Computed values

At the r2SCAN level, a crystal of ZnTe grown at anion share 0.35 and a temperature of 800 °C, with phosphorus doping of 10^19 per cm³ (remark: in holes, at the solubility limit) shows a log10 of the doping limit per cm³ of 20.07.
At the r2SCAN level, a crystal of WS₂ grown at anion share 0.75 and a temperature of 900 °C, with niobium doping of 10^17 per cm³ (remark: in holes, at the solubility limit) shows a log10 of the doping limit per cm³ of 20.71.